| crystal | symmetry | theory | enthalpy of formation [eV per atom] | measured |
|---|---|---|---|---|
| ferroelectric perovskite cadmium titanate | Pna2$_1$, orthorhombic | HSE | -2.35 | CdTiO3 (α): formation enthalpy -294.42 kcal/mol (298 K) |